DFT results

With r²SCAN molecular dynamics, we obtain for the recoil ejection of Cl from the surface of reconstructed amorphous SiO₂ with free OH after addition of HCl at 0.7 per nm² (single trajectory, Cl bonded to 1 surface Si atom and 0.33 Å lower than the highest atom, given 6.906 eV of kinetic energy along the outward normal, 1.45 nm² supercell, T = 0 K) (remark: a learned potential made the glass) a F_restoring on Cl at t = 8.74 fs of 2.58 eV/Å, a F_restoring on Cl at t = 17.74 fs of 2.97 eV/Å, a F_restoring on Cl at t = 29.74 fs of 2.69 eV/Å, a F_restoring on Cl at t = 41.74 fs of 2.24 eV/Å, a F_restoring on Cl at t = 59.74 fs of 1.03 eV/Å and a F_restoring on Cl at t = 80.74 fs of 0.54 eV/Å.
Calculations on the recoil ejection of Cl from the surface of clean amorphous InGaZnO₄ after addition of HCl at 6.0 nm⁻² (single trajectory, Cl bonded to 1 surface Zn atom and 0.59 Å lower than the highest atom, given 5.093 eV of kinetic energy along the outward normal, 1.16 nm² supercell, T = 0 K) with r²SCAN molecular dynamics (remark: a learned potential made the glass) yield a F_restoring on Cl at t = 10.3 fs of 1.53 eV/Å, a F_restoring on Cl at t = 20.8 fs of 1.88 eV/Å, a F_restoring on Cl at t = 32.8 fs of 1.70 eV/Å, a F_restoring on Cl at t = 46.3 fs of 1.36 eV/Å, a F_restoring on Cl at t = 62.8 fs of 0.97 eV/Å and a F_restoring on Cl at t = 80.8 fs of 0.56 eV/Å.